First-principles data

formula	symmetry	system	theory	remark	result	observed
iron(II) bromide	No. 12	-	HSE06	not the ground state	maximum local spin moment 3.697 μB	FeBr2 (hexagonal, P-3m1): ordered moment 4.4 μB (for Fe, neutron diffraction)
CsI6MnSc	No. 149	-	WC	-	maximum local spin moment 4.389 μB	-
CaF5Ti	No. 15	-	r²SCAN	-	maximum local spin moment 0.756 μB	-
C10H22MnN4O16P4	No. 2	-	vdW-DF-C09	-	maximum local spin moment 4.529 μB	-
Cl2FeN3SSe	No. 2	-	TASK	-	maximum local spin moment 3.273 μB	-
F6InMoNa	No. 149	constrained to the NaInTiF6 lattice	TASK	-	maximum local spin moment 1.913 μB	-
IrLa6O12	No. 148	+3% biaxial strain parallel to (0001)	WC	-	maximum local spin moment 1.381 μB	-
AlCoU	No. 189	(0001)-plane biaxial strain: +2.25%, cell clamped out of plane	r²SCAN	doubtful: a reported test of magnetic order or of stability may not show what is said of it	maximum local spin moment 1.944 μB	-
MnO3Sc	No. 14	-	MS1	not the ground state	maximum local spin moment 3.716 μB	MnO3Sc (hexagonal YMnO3 type, P63cm): ordered moment 4 μB (for Mn, approximate, neutron diffraction)
CeGe2MnNi	No. 119	-	MS-PBEl	-	maximum local spin moment 3.508 μB	-
CoNi3Se4	No. 215	(110)-plane biaxial strain: -1.5%, cell clamped out of plane	HSE06	doubtful	maximum local spin moment 2.154 μB	-
Mn2CuGe	P4/mmm	spins up-down-up-down	LDA	-	maximum local spin moment 2.369 μB; ΔE vs. the calculation with initially parallel spins 127.0 meV per Mn atom	-
C10H2CuF12O4	No. 2	at a pressure of 4 GPa	LDA	-	maximum local spin moment 0.534 μB	-
NiGaF6	R-3	spins alternating (10-11) planes	HSE06	-	maximum local spin moment 0.894 μB	-
chromium(II) chloride	No. 4	-	r2SCAN+rVV10	-	maximum local spin moment 3.556 μB	CrCl2 (distorted rutile, Pnnm): ordered moment 3.86 μB (for Cr)
PtMn	P4/mmm	-	LDA	-	maximum local spin moment 3.254 μB	ordered moment 4.3 μB (for Mn, atomically ordered)